DFT results

Si₃Ge₂Sn in P3m1, Ge_{Sn}⁰ center, 24-atom supercell, referenced to the pure elements / optB86b-vdW (remark: doubtful: it includes the strain energy of another functional's geometry) / formation energy -0.46 eV
Nb₃B₂ in P4/mbm, P_{B} center, 1 in every 12 substituted / LDA / substitution energy -0.61 eV
TiNiGe₂ in Pmn2₁, (100) face, slab thickness = 7.7 Å / PBEsol / surface energy 1.30 J/m2
C₂Si in P3m1, (112̄0) face, slab thickness = 7.4 Å / Tersoff (force field) / surface energy 1.36 J/m2
Si5GeN8 in Pm, neutral N vacancy (site 6 of 8), 28-atom cell, from the pure elements / r2SCAN (remark: doubtful: it includes the strain energy of another functional's geometry) / formation energy 5.96 eV
AuCuAl4 in Cmme / PBEsol / lattice constant a 5.186 Å / lattice constant b 8.562 Å / lattice constant c 8.684 Å / density 6.346 g/cm³ / mean distance to the nearest neighbour 2.583 Å / mean distance from Au to its 10 nearest neighbours 2.699 Å
Na3OBr in Pm-3m / PBE0 / calculated widest gap near the Fermi level 3.935 eV / calculated gap between filled and empty levels 3.935 eV
W₁₄TaMo in I4̄2m / PET-OMat-S (machine-learned potential) / shear modulus (Hill average) 124.6 GPa / Young's modulus (Hill average) 324.8 GPa / highest zone-centre vibration of the computed cell 262.6 cm⁻¹ / energy of mixing from W7Mo and W7Ta in the P-4m2 structure -1.575 meV/atom / Poisson's ratio (Hill average) 0.304
LaScAl2O6 in Imm2, Sn substituting for Al, 1 in 8 / r2SCAN / calculated widest gap near the Fermi level 4.125 eV / calculated gap between filled and empty levels 0.033 eV
Ba₃P₄ in Cc, Y_{Ba} center (site 2 of 2), 1 in every 12 substituted / PBE / calculated widest gap near the Fermi level 0.495 eV / calculated gap between filled and empty levels 0.000 eV
Ti₃O₂ in R3̄c / r2SCAN (remark: doubtful) / density of states within about 0.2 eV of the Fermi level 0.281 states/eV per atom
MoSTe, ultrathin sheet / LDA (remark: doubtful) / ionization potential 5.90 eV